Computed values

[rev-vdW-DF2] molybdenum ditelluride, 2D form, bilayer, parallel stacking, Te over Te: ionization energy = 5.08 eV
[r2SCAN+rVV10] PtSe2, sheet: ionization energy = 5.97 eV
[PBE+D3(BJ)] molybdenum diselenide, 2D form, untwisted bilayer, Se facing a hollow of the other layer (remark: doubtful): ionization energy = 4.98 eV
[DFT (LDA)] ZrS2, sheet, two layers, parallel, S over a deeper S: ionization energy = 6.51 eV
[RPBE] tungsten disulfide, 2D form, parallel bilayer, S-on-W stacking (remark: doubtful): ionization energy = 5.28 eV
[DFT (LDA)] ScSbSeTe2, 2D form (remark: doubtful): ionization energy = 5.86 eV
[hybrid DFT (HSE06)] WSeTe, 2D form, untwisted bilayer, Te facing a hollow of the other layer (remark: doubtful): ionization energy = 5.67 eV
[DFT (LDA)] zirconium nitride bromide, 2D form, parallel bilayer, Br-on-Zr stacking: ionization energy = 6.42 eV
[PBE+D3(BJ)] BiSbTe3, 2D form, bilayer, parallel stacking, Te above subsurface Te (remark: doubtful): ionization energy = 4.77 eV
[rev-vdW-DF2] tungsten dioxide, 2D form, bilayer, one layer rotated by 180°, O at the hollow site: ionization energy = 6.46 eV
[DFT (LDA)] Sc2SeTe2, 2D form (remark: doubtful): ionization energy = 5.62 eV
[HSE06+D3(BJ)] tin disulfide, 2D form, parallel bilayer, S-on-Sn stacking: ionization energy = 7.32 eV